Lu12BeZr10O38(SO4) [Cm] by r²SCAN => density 6.13 g/cm³, cohesive energy 7.06 eV/atom